trigonal SnNiIn2 (P3m1, no. 156) by DFT (PBEsol) -> DOS within ~0.2 eV of EF 0.508 states/eV per atom
tetragonal Cr8Al (I4/mmm, no. 139) by WC -> DOS within ~0.2 eV of EF 0.715 states/eV per atom
cubic CaMnAu2 (Fm-3m, no. 225) by DFT (PBEsol) -> DOS within ~0.2 eV of EF 0.568 states/eV per atom, ⟨vF⟩ 6.559 10⁵ m/s, spin polarisation near the Fermi level -37.05 %, maximum spin magnetic moment on a single atom 4.037 μB
cubic Pb2FeNbO6 (Fm-3m, no. 225) by MS1 (remark: not the ground state; doubtful: the cell isn't fully relaxed) -> DOS within ~0.2 eV of EF 0.429 states/eV per atom, spin polarisation near the Fermi level -100 %, maximum spin magnetic moment on a single atom 0.845 μB [measured: PbFe0.5Nb0.5O3 (alloy, rhombohedral perovskite, R3): ordered moment = 0.8 μB (polycrystal, for Fe, 77 K, neutron diffraction)]